DFT results

MnPd2O6 in P-31m by MGGAC => orientationally averaged effective hole mass (harmonic average) 3.009 mₑ, largest local magnetic moment (spin contribution) 2.885 μ_B
SrCaS2 in R-3m by GGA-PBEsol => orientationally averaged effective hole mass (harmonic average) 0.486 mₑ, VRH shear modulus G 37.56 GPa, Hill Young's modulus EH 92.42 GPa, C11 103.8 GPa, C12 29.69 GPa
In2PbBr6 in R3 by r²SCAN => orientationally averaged effective hole mass (harmonic average) 2.537 mₑ
SrAcAlO4 in I4mm by AM05 => orientationally averaged effective hole mass (harmonic average) 1.792 mₑ
Ra4TeSeF4 in Cmmm by r²SCAN (remark: doubtful) => orientationally averaged effective hole mass (harmonic average) 0.813 mₑ
CsYBiH in P3m1 by GGA-PBEsol (remark: doubtful) => orientationally averaged effective hole mass (harmonic average) 1.133 mₑ
Sn3SbO4F3 in R3 by GGA-PBEsol => orientationally averaged effective hole mass (harmonic average) 1.980 mₑ, VRH shear modulus G 6.75 GPa, Hill Young's modulus EH 17.80 GPa, C11 21.32 GPa, C12 5.78 GPa
LuAuOSe in Cmme by HSE (remark: doubtful) => orientationally averaged effective hole mass (harmonic average) 0.272 mₑ
AuAlS2 in R-3m by GGA-PBEsol => orientationally averaged effective hole mass (harmonic average) 0.603 mₑ, VRH shear modulus G 30.72 GPa, Hill Young's modulus EH 82.40 GPa, C11 113.8 GPa, C12 38.75 GPa
SrAl2Se4 in I422 by TASK (remark: doubtful) => orientationally averaged effective hole mass (harmonic average) 1.302 mₑ
Sc2GaAlN4 in P3m1 by GGA-PBEsol => orientationally averaged effective hole mass (harmonic average) 3.227 mₑ, VRH shear modulus G 63.14 GPa, Hill Young's modulus EH 167.9 GPa, C11 267.2 GPa, C12 117.4 GPa
Lu4Al3N7 in R3m by r²SCAN => orientationally averaged effective hole mass (harmonic average) 0.390 mₑ, VRH shear modulus G 128.3 GPa, Hill Young's modulus EH 319.6 GPa, C11 390.6 GPa, C12 139.0 GPa
Cs2AlBr5 in P4/mmm by GGA-PBEsol (remark: doubtful) => orientationally averaged effective hole mass (harmonic average) 1.134 mₑ
MgCd2HgS4 in I-42m by r2SCAN+D4 => orientationally averaged effective hole mass (harmonic average) 0.510 mₑ
La2GeCN4F2 in C2/m by EV93 => orientationally averaged effective hole mass (harmonic average) 0.875 mₑ
Ca2PCl in R-3m by optB88-vdW => orientationally averaged effective hole mass (harmonic average) 0.730 mₑ